First-principles data

Formula, Space group, Functional, Result
Zn4Cu3Mn, Pmma, r2SCAN, avg. Bader vol. (Mn) 12.2 Å3; avg. Bader vol. (Cu) 13.0 Å3; avg. Bader vol. (Zn) 12.9 Å3
C26H16CuN4O4, P-1, r2SCAN+rVV10, avg. Bader vol. (N) 18.3 Å3; avg. Bader vol. (H) 6.0 Å3; avg. Bader vol. (Cu) 11.4 Å3; avg. Bader vol. (C) 10.1 Å3; avg. Bader vol. (O) 16.0 Å3
AgCs3F5, P4/mbm, r2SCAN, avg. Bader vol. (Cs) 34.7 Å3; avg. Bader vol. (Ag) 20.6 Å3; avg. Bader vol. (F) 17.1 Å3
V2NbSe2S4, P3m1, r2SCAN+rVV10, avg. Bader vol. (Nb) 13.2 Å3; avg. Bader vol. (V) 9.2 Å3; avg. Bader vol. (Se) 25.7 Å3; avg. Bader vol. (S) 23.9 Å3
WCa2SrO6, R-3, r2SCAN, avg. Bader vol. (Sr) 16.7 Å3; avg. Bader vol. (Ca) 12.6 Å3; avg. Bader vol. (W) 8.6 Å3; avg. Bader vol. (O) 15.2 Å3
K2ZnCl4, Pna21, r2SCAN+rVV10, avg. Bader vol. (K) 21.7 Å3; avg. Bader vol. (Zn) 12.2 Å3; avg. Bader vol. (Cl) 33.8 Å3
PaBaBr6, C2/m, r2SCAN+rVV10, avg. Bader vol. (Ba) 29.3 Å3; avg. Bader vol. (Pa) 20.7 Å3; avg. Bader vol. (Br) 41.9 Å3
GaHfRh2, I4/mmm, r2SCAN, avg. Bader vol. (Rh) 18.1 Å3; avg. Bader vol. (Hf) 12.1 Å3; avg. Bader vol. (Ga) 12.9 Å3